formula & symmetry & system & method & remark & result \\
\hline
alpha-quartz SiO2 & - & Cd-for-Si substitution (Cd_Si), spin magnetic moments of 0 and 1 μB in charge states 0 and -1, respectively & HSE06 hybrid DFT & it has rearranged away from the named sites; a lower electronic state was found; such values missed their lab check & Franck–Condon relaxation energy in charge state 0 after a vertical transition from charge state -1 2.71 eV; Franck–Condon relaxation energy in charge state -1 after a vertical transition from charge state 0 4.77 eV \\
alpha-Al2O3 & R-3c & interstitial H, net spin 0 μB at charge +1 and 1 μB at charge 0 & HISS & one charge is never the lowest (negative U); from an extrapolated curve; such values missed their lab check & Franck–Condon relaxation energy in charge state 0 after a vertical transition from charge state +1 4.66 eV \\
monoclinic HfO2 & #14 & Mo-for-Hf substitution (Mo_Hf), spin magnetic moments of 0 and 1 μB in charge states +2 and +1, respectively & DD-r2SCAN & such values missed their lab check & Franck–Condon relaxation energy in charge state +2 after a vertical transition from charge state +1 0.93 eV; dimensionless Huang–Rhys coupling constant S for the defect relaxing in charge state +2 from its charge +1 geometry 19; ħω_eff, charge state q = +2, along the +2/+1 configuration coordinate 42 meV; Franck–Condon relaxation energy in charge state +1 after a vertical transition from charge state +2 1.01 eV; dimensionless Huang–Rhys coupling constant S for the defect relaxing in charge state +1 from its charge +2 geometry 20; ħω_eff, charge state q = +1, along the +2/+1 configuration coordinate 42 meV \\
4H-SiC & #186 & Se-for-C substitution (Se_C), hexagonal C site, spin moment 0 μB in charge state +2 and 1 μB in charge state +1 & DD-r2SCAN & from an extrapolated curve; such values missed their lab check & Franck–Condon relaxation energy in charge state +1 after a vertical transition from charge state +2 0.46 eV; dimensionless Huang–Rhys coupling constant S for the defect relaxing in charge state +1 from its charge +2 geometry 9.3 \\
diamond cubic Si & Fd-3m & interstitial Cr, net spin 5 μB at charge +1 and 4 μB at charge 0 & HSE06 hybrid DFT & one charge would lose its carrier to a band; depends on the cell's size; such values missed their lab check & Franck–Condon relaxation energy in charge state +1 after a vertical transition from charge state 0 0.02 eV; dimensionless Huang–Rhys coupling constant S for the defect relaxing in charge state +1 from its charge 0 geometry 0.56; ħω_eff, charge state q = +1, along the +1/0 configuration coordinate 30 meV; Franck–Condon relaxation energy in charge state 0 after a vertical transition from charge state +1 0.01 eV; dimensionless Huang–Rhys coupling constant S for the defect relaxing in charge state 0 from its charge +1 geometry 0.51; ħω_eff, charge state q = 0, along the +1/0 configuration coordinate 27 meV \\
β-Si3N4 & - & As-for-N substitution (As_N), N site, CN = 3 (Si), d_avg = 1.74 Å, M = 1 μB (q = -1), 0 μB (q = -2), metastable at q = -1 & DD-r2SCAN & one charge is never the lowest (negative U); such values missed their lab check & Franck–Condon relaxation energy in charge state -1 after a vertical transition from charge state -2 0.92 eV; dimensionless Huang–Rhys coupling constant S for the defect relaxing in charge state -1 from its charge -2 geometry 21; ħω_eff, charge state q = -1, along the -1/-2 configuration coordinate 36 meV; Franck–Condon relaxation energy in charge state -2 after a vertical transition from charge state -1 1.06 eV; dimensionless Huang–Rhys coupling constant S for the defect relaxing in charge state -2 from its charge -1 geometry 23; ħω_eff, charge state q = -2, along the -1/-2 configuration coordinate 40 meV \\
diamond-cubic Ge & - & substitutional Ti dopant (Ti_Ge), total magnetic moment 1 μB for q = -1 and 2 μB for q = -2, metastable configuration at q = -1 & DD-r2SCAN & it has rearranged away from the named sites; a lower state was found; one charge would lose its carrier to a band; this level is far from its measurements; such values missed their lab check & Franck–Condon relaxation energy in charge state -1 after a vertical transition from charge state -2 0.06 eV; dimensionless Huang–Rhys coupling constant S for the defect relaxing in charge state -1 from its charge -2 geometry 5.2; ħω_eff, charge state q = -1, along the -1/-2 configuration coordinate 12 meV; Franck–Condon relaxation energy in charge state -2 after a vertical transition from charge state -1 0.06 eV; dimensionless Huang–Rhys coupling constant S for the defect relaxing in charge state -2 from its charge -1 geometry 5.1; ħω_eff, charge state q = -2, along the -1/-2 configuration coordinate 11 meV \\
CuAu-I ordered GaInAs2 & - & Ir-for-Ga substitution (Ir_Ga), spin magnetic moments of 1 and 2 μB in charge states +1 and 0, respectively & HISS & the spin is unsure; such values missed their lab check & Franck–Condon relaxation energy in charge state +1 after a vertical transition from charge state 0 0.18 eV; dimensionless Huang–Rhys coupling constant S for the defect relaxing in charge state +1 from its charge 0 geometry 13; ħω_eff, charge state q = +1, along the +1/0 configuration coordinate 13 meV; Franck–Condon relaxation energy in charge state 0 after a vertical transition from charge state +1 0.18 eV; dimensionless Huang–Rhys coupling constant S for the defect relaxing in charge state 0 from its charge +1 geometry 13; ħω_eff, charge state q = 0, along the +1/0 configuration coordinate 13 meV \\